Calculated properties

When a Zn atom (bonded to 4 O at 1.86 to 2.17 Å; 4.3 Å from the defect's centre; 1.3 Å into the amorphous InGaZnO4 from the interface) at an O vacancy with added H (charge +3; 1.2 Å into the amorphous InGaZnO4 from the interface) in a stack of SiO<sub>2</sub> on InGaZnO<sub>4</sub> (both amorphous) is calculated with HSE06 ΔSCF (remark: atoms' shifts narrowly missed their lab check; one small model of the interface; includes a wider rearrangement of the stack; atoms move off their sites; the passivant doesn't stay bonded at the defect), the Zn 2p CLS vs. mean BE inside defect-free a-InGaZnO<sub>4</sub> is 1.09 eV.

When gaseous CH2F2 (name: difluoromethane) is calculated with ωB97M-V//ωB97X-D3(BJ), the AIE is 12.40 eV.

When Ta on Al's site in zinc-blende AlP (space group F-43m) (neutral, 2 unpaired electrons) is calculated with HSE06 (partly with r2SCAN force constants) + T-matrix and Boltzmann transport (remark: the same calculation in r2SCAN missed its lab check; leaves out scattering by the defect's spin or reorientation), the 300 K lattice thermal conductivity at a defect density of 1E17 cm-3 is 104 W/m·K, the phonon thermal conductivity at 300 K and a defect density of 1 × 10¹⁸ cm⁻³ is 97.0 W/m·K, the κ<sub>ph</sub> (T = 300 K, n<sub>def</sub> = 1 × 10¹⁹ cm⁻³) is 76.4 W/m·K, the lattice contribution to the thermal conductivity at 300 K with 1 × 10²⁰ defects per cm³ is 38.9 W/m·K and the k<sub>L</sub> (300 K, defect conc. 1e21 cm⁻³) is 11.4 W/m·K.

When Ru on Ti's site in amorphous Ti47N33O20 (mean over sites) is calculated with RPBE on r2SCAN geometries (remark: not checked against measurements; a learned potential made the glass; sites were chosen for an easy hop of the host's atom), the binding energy to a neighboring Ti vacancy (positive = attractive) is -0.42 eV, the E<sub>m</sub> into a neighbouring V_Ti is 1.08 eV and the vacancy-hop activation energy relative to Ti self-diffusion (migration barrier difference minus binding energy) is 0.55 eV.

We ran r2SCAN on r2SCAN+rVV10 geometries on a Cl atom (bonded to 3 Ru of the surface) of reacted HCl (split into Cl (on Ru) and H (on Ru)) on clean Ru(0001) (θ = 0.99 nm⁻²) (remark: other products may be lower) and found that its Q<sub>Bader</sub> of Cl (ground state) is -0.47 e, its Cl Bader charge (core-hole state, incl. hole charge) is -0.03 e and its increase in the adsorbate's Bader electron population with the core hole (an overestimate of the charge transfer) is 0.56.

We ran r2SCAN+rVV10 on adsorbed GeH<sub>4</sub> on bare Cu(111) (non-dissociative adsorption, θ = 1.14 nm⁻²) (remark: this method missed its lab check; at best metastable, as a reacted form is lower in r2SCAN+rVV10) and found that its adsorption energy E<sub>ads</sub> (negative = exothermic) is -0.37 eV.

We ran binary-encounter-Bethe (BEB) theory on Hartree-Fock orbitals with an ωB97M-V threshold on gaseous SiHF2I (name: difluoroiodosilane) (remark: not checked against measurements) and found that its total cross section for ionization by electron impact at 100 eV is 8.97 Å², its total cross section for ionization by electron impact at 200 eV is 7.19 Å², its total cross section for ionization by electron impact at 500 eV is 4.30 Å² and its total cross section for ionization by electron impact at 1000 eV is 2.63 Å².

When loss of one Br atom from adsorbed SiBr<sub>3</sub>CH<sub>3</sub> to the surface, forming SiBr<sub>2</sub>CH<sub>3</sub>* and Br*, on Si-terminated WSi<sub>2</sub>(112) in the tetragonal phase is calculated with harmonic transition-state theory on RPBE//rev-vdW-DF2 (remark: the reactant is unbound in this method, so this means little), the log10(k<sub>f</sub>/s⁻¹) at 200 °C is 5.1, the log10(k<sub>f</sub>/s⁻¹) at 300 °C is 6.4 and the log10(k<sub>f</sub>/s⁻¹) at 400 °C is 7.4.

When the reaction AlI2* → AlI* + I* on Mo(321) is calculated with r2SCAN+rVV10//rev-vdW-DF2 (remark: this method puts whole depositions too far uphill; a bond is so stretched that an adsorbate may be little more than its pieces), the ΔE<sub>rxn</sub> (species adsorbed separately) is -1.91 eV.

We ran transition-state theory on optB88-vdW//r2SCAN+rVV10 on MoCl5 adsorbed on a full inhibitor layer of butylphosphonic acid (bound by BuPO3H2 → PC4H10O3* + ½ H2; 5.4 per nm²) on clean W(110) (simulation cell cross-section 1.48 nm²) (remark: not checked against measurements; each molecule is taken to wait as the bound ion; the adsorbed precursor is ionized, so this holds only at about one per cell; with estimated vibrations) and found that its Arrhenius E<sub>a</sub> for molecular desorption at 400 °C is 1.82 eV, its log10 of the rate coefficient for molecular desorption in s⁻¹ at 250 °C is -0.7, its log10 of the rate coefficient for molecular desorption in s⁻¹ at 400 °C is 3.2 and its log10 of the rate coefficient for molecular desorption in s⁻¹ at 550 °C is 5.7.

When ZnO (space group P6_3mc) doped with 5.9×10²⁰ cm⁻³ of Ga replacing 1.39% of the Zn atoms (neutral dopants in a periodic supercell, undoped r2SCAN lattice parameters, without SOC) is calculated with LAK on r2SCAN geometries (remark: not checked against measurements), the band velocity at E<sub>F</sub> normalised to the undoped value after correction for band folding by the dopant array is 1, the spectral weight retained by the unfolded band at E<sub>F</sub> is 99 %, the relative Ga weight in the band's Fermi-surface states is 1.2 % and the percentage contribution of the replaced atom to the undoped band at the Fermi level is 0.7 %.

When interstitial Li in 3C-SiC (space group F-43m) is calculated with r2SCAN with HSE06 band edges + a hydrogenic model with r2SCAN's band mass (remark: a lower state may be missing), the (0/+) CTL above the VBM is 2.19 eV and the donor ionization energy (0/+) is 0.04 eV.

We ran DD-RSH-CAM on Ge on As's site in α-As2Te3 (space group C2/m) (on the 4i site with 6 Te neighbours at a mean 2.87 Å) (remark: spin-orbit coupling matters here, and is left out; may be too deep; a charge may not be stable; a less sure level; this method missed its lab check) and found that its (0/+) CTL above the VBM is 0.04 eV and its donor ionization energy (0/+) is 0.57 eV.

We ran r2SCAN+rVV10//rev-vdW-DF2 on the reaction Al(dmap)Cl2* → AlCl2* + dmap* on Al/Ni-terminated NiAl(110) (dmap: 1-dimethylamino-2-propoxide) (remark: the same calculation in rev-vdW-DF2 missed its lab check; DFT didn't follow the whole path) and found that its transition-state energy relative to the gas-phase reactant is -0.59 eV.

We ran r2SCAN with spin–orbit coupling on the Zr-Ir compound Zr<sub>5</sub>Ir<sub>3</sub> (space group P6<sub>3</sub>/mcm) (r2SCAN-relaxed structure) and found that its ⟨v<sub>F</sub>⟩ is 2.38 ×10⁵ m/s.

We ran HSE06 (partly with r2SCAN force constants) + T-matrix and Boltzmann transport on Au on Ge's site in diamond-cubic Ge (space group Fd-3m) (charge -1, no free-carrier scattering) (remark: the same calculation in r2SCAN missed its lab check on dopants that give free carriers; rough, as its electronic state depends on the k-points; the force constants are rough) and found that its defect concentration n<sub>d</sub> that lowers κ<sub>L</sub> by 10% at 300 K is 1.8e+18 per cm³ and its defect concentration n<sub>d</sub> that lowers κ<sub>L</sub> by 50% at 300 K is 4.1e+19 per cm³.

We ran scalar-relativistic Hartree-Fock on the Pd–Cd pair (neutral atoms, isolated) (zero of energy at infinitely separated atoms, lowest electronic state obtained) (remark: not checked against measurements) and found that its pair potential V(r) at r = 2.4 Å is 0.129 eV.

When the Σ65 (810)[001] symmetric tilt grain boundary in diamond-cubic Si is calculated with DFT (r2SCAN) (remark: not checked against measurements), the E<sub>GB</sub> is 0.723 J/m2 and the volume expansion per unit grain boundary area is 0.10 angstrom.

We ran CCSD(T)//ωB97X-D3(BJ) on the unimolecular decomposition of CF<sub>2</sub>I(g) to CF<sub>2</sub>(g) and I(g) (remark: not checked against measurements) and found that its bond cleavage energy at 0 K is 0.67 eV.

We ran DD-PBE0 on O at an interstitial site in amorphous In-Ga oxide (In:Ga = 2:1 at. ratio) (site that forms a peroxide in charge state 0, with one O bonded to Ga at 1.96 and 2.23 Å and the other to Ga at 1.96 Å and In at 2.28 Å) (remark: a learned potential made the glass; not checked against measurements, and a related check on crystals missed; a single hole may be bound too weakly; one site in one model) and found that its (-/0) CTL below the CBM is 0.82 eV, its (2-/-) CTL below the CBM is 1.34 eV, its acceptor ionization energy (-/0) is 2.39 eV and its (2-/-) CTL above the VBM is 1.87 eV.

When gaseous ScI2 (name: scandium diiodide) is calculated with binary-encounter-Bethe (BEB) theory on Hartree-Fock orbitals with an ωB97M-V threshold (remark: not checked against measurements; its ionization threshold is unsure; Hartree-Fock's electronic state may differ from DFT's; may be too high, from the shift of the highest orbital), the total cross section for ionization by electron impact at 50 eV is 17.6 Å², the total cross section for ionization by electron impact at 70 eV is 16.8 Å², the total cross section for ionization by electron impact at 100 eV is 15.1 Å², the total cross section for ionization by electron impact at 200 eV is 10.8 Å², the total cross section for ionization by electron impact at 500 eV is 5.92 Å² and the total cross section for ionization by electron impact at 1000 eV is 3.49 Å².

When gaseous AlMe(OSiH3) (name: methyl(siloxo)aluminium) is calculated with binary-encounter-Bethe (BEB) theory on Hartree-Fock orbitals with an ωB97M-V threshold (remark: not checked against measurements), the Maxwellian-averaged ionization rate coefficient at an electron temperature of 2 eV is 6.2e-16 m³/s, the Maxwellian-averaged ionization rate coefficient at an electron temperature of 3 eV is 3.5e-15 m³/s, the Maxwellian-averaged ionization rate coefficient at an electron temperature of 5 eV is 1.9e-14 m³/s and the Maxwellian-averaged ionization rate coefficient at an electron temperature of 10 eV is 8.7e-14 m³/s.

When an ordered monolayer of the carboxylic acid C12H24O2 (R-COOH → RCOO* + H*, R = undecyl, H* on a surface anion) on clean (101) facet of anatase-phase TiO<sub>2</sub> is calculated with r2SCAN+rVV10 on rev-vdW-DF2 geometries (remark: not checked against measurements; a small difference, which magnifies errors), the incremental reaction energy per added molecule (2.58 → 3.45 nm⁻², negative if exothermic) is -2.2 eV and the incremental reaction energy per added molecule (3.45 → 5.17 nm⁻², negative if exothermic) is -2.2 eV.

When gaseous CF2Cl (name: chlorodifluoromethyl radical) is calculated with ωB97M-V//ωB97X-D3(BJ), the AIE is 8.38 eV and the electron affinity (adiabatic) is 2.08 eV.

When H-substituted InGaZnO<sub>4</sub> (R3m, 2.78% of the O sublattice, 1.4×10²¹ cm⁻³) (crystal with Ga and Zn in separate layers, periodic array of neutral dopants, site beside 1 Ga and 3 Zn, at the undoped r2SCAN lattice, site symmetry m, no spin-orbit coupling) is calculated with LAK on r2SCAN geometries (remark: the same calculation in HSE06 missed its lab check), the increase in the optical gap ΔE<sub>g</sub>,opt (undoped host, rigid bands, equal electron density) is 1.323 eV, the rigid-band electron optical effective mass of the undoped host at equal carrier density is 0.466 m_0 and the unscreened plasma energy of the undoped host in the rigid-band approximation at the same electron concentration is 2.01 eV.

We ran DFT (r2SCAN) on NiSi (space group Pnma) (MnP-type structure, axes b < a < c, in biaxial tension in (100), equal strains in the plane, free along its normal) and found that its strain energy E<sub>s</sub> at biaxial strain ε = 7% is 82.1 meV atom⁻¹, its strain energy E<sub>s</sub> at biaxial strain ε = 7.2% is 86.7 meV atom⁻¹, its strain energy E<sub>s</sub> at biaxial strain ε = 7.5% is 91.1 meV atom⁻¹ and its strain energy E<sub>s</sub> at biaxial strain ε = 8% is 99.2 meV atom⁻¹.

When sphalerite-structure Ga<sub>0.75</sub>Sc<sub>0.25</sub>N:B (4.17 at.% of cations) (0 GPa, Ga<sub>34</sub>Sc<sub>12</sub>B<sub>2</sub>N<sub>48</sub> quasirandom supercell, single configuration) is calculated with DFT (LDA) (remark: not checked against measurements), the lattice constant a is 4.506 angstrom.

When the ionizing electron–Ru(OH)<sub>2</sub> collision producing Ru(OH) + OH⁺ + 2e in the gas phase is calculated with ωB97M-V//ωB97X-D3(BJ) (remark: not checked against measurements), the thermochemical onset at 0 K is 16.85 eV.

We ran DFT (LDA) on Ga-doped wurtzite ZnO with Ga on 8.33% of cation sites and charge-compensating vacancies on 4.17% of cation sites (0 GPa, Zn<sub>42</sub>Ga<sub>4</sub>O<sub>48</sub> quasirandom supercell, single configuration) (remark: not checked against measurements) and found that its thickness-mode electromechanical coupling coefficient kt² is 8.1 %.

We ran r2SCAN-D4//ωB97X-D3(BJ) on the reactant complex of the gas-phase reaction Hf(CH3)2Cp2 + Si(O)(OSiH3)2 → Hf(OSi(CH3)(OSiH3)2)(CH3)Cp2 (singlet; second reactant: a molecular model of a silanone, which is an Si=O; surface modeled: silica) (remark: not checked against measurements) and found that its ΔH(298 K) relative to separated reactants is -93.2 kJ mol⁻¹.

When the gas-phase reaction SnCl4(NMe3) → SnCl4 + NMe3 is calculated with CCSD(T)//PBE0-D3(BJ) (remark: not checked against measurements), the BDE at 298 K is 79.6 kJ mol⁻¹.

We ran DFT (r2SCAN) on an O atom (bonded to 1 Ga and 3 Zn; 3.81 Å from the defect) at an O vacancy holding one H (charge +1; as H on metal; the missing O was bonded to 1 Ga and 2 Zn; nearest metals Ga at 1.9 Å, Zn at 2.0 Å, Zn at 2.6 Å, Zn at 2.8 Å and Zn at 2.9 Å) in amorphous Ga-Zn mixed oxide with a molar Ga-to-Zn ratio of 1:5 (remark: such values missed their lab check; a learned potential made the glass; includes a lasting rearrangement of the glass) and found that its NQCC C_Q for ¹⁷O is -2.87 MHz and its electric field gradient asymmetry parameter is 0.22.